DFT results

Compound & Space group & System & Theory & Remark & Result \\
\hline
orthorhombic BaCl2 & - & Te on the Cl site (12-fold site), Te doping level: 12.5% & MS2 & - & total spin moment per cell 1 μ_B; maximum local spin moment 0.450 μ_B \\
Na3SbO4 & P2/c & N on the O site (5-fold site), N doping level: 12.5% & LAK & - & total spin moment per cell 1 μ_B; maximum local spin moment 0.611 μ_B \\
CdCr2Se4 & I41/amd & Cl substituting for Se, 1 in 16 & RPBE & doubtful: the moment doesn't fit the electron count, so bands are partly filled on this k-mesh & total spin moment per cell 24.89 μ_B; maximum local spin moment 3.402 μ_B \\
CdZn4S4Se & Cm & neutral Zn vacancy defect (site 1 of 4), calculated in a cell of 30 atoms & DFT-PBE & doubtful & total spin moment per cell 0.221 μ_B; maximum local spin moment 0.034 μ_B \\
MgSiN2 & P3m1 & C on the N site (4-fold site), 1/18 substitution & DFT-PBEsol & - & total spin moment per cell 1 μ_B; maximum local spin moment 0.322 μ_B \\
MgAgAs-type LuNiSb & - & neutral antisite Sb on the Ni sublattice, calculated in a cell of 24 atoms & DFT-PBEsol & doubtful & total spin moment per cell 0.287 μ_B; maximum local spin moment 0.024 μ_B \\
ordered CdSe0.5Te0.5 & R3m & Bi on the Cd site (next to 1 Se and 3 Te), 1/14 substitution & DFT-r2SCAN & doubtful: the moment doesn't fit the electron count, so bands are partly filled on this k-mesh & total spin moment per cell 0.575 μ_B; maximum local spin moment 0.189 μ_B \\
BiSbSeTe2 & P-1 & neutral Sb vacancy defect, calculated in a cell of 30 atoms & DFT (LDA) & doubtful & total spin moment per cell 0.203 μ_B; maximum local spin moment 0.094 μ_B \\
Y2Mn2O7 & Fd-3m & neutral Mn vacancy defect, calculated in a cell of 44 atoms & DFT-PBEsol & - & total spin moment per cell 17 μ_B; maximum local spin moment 2.369 μ_B \\
Al5P4As & Cm & neutral Al vacancy (next to 1 As and 3 P), 30-atom cell & DFT-r2SCAN & - & total spin moment per cell 3.002 μ_B; maximum local spin moment 0.310 μ_B \\
C & - & substitutional B in a sheet, 1/32 substitution & DFT-PBEsol & doubtful & total spin moment per cell 0.500 μ_B \\
AgCrTe2 & R3m & neutral Te vacancy defect (4-fold site), calculated in a cell of 28 atoms & DFT-r2SCAN & - & total spin moment per cell 23 μ_B; maximum local spin moment 3.525 μ_B \\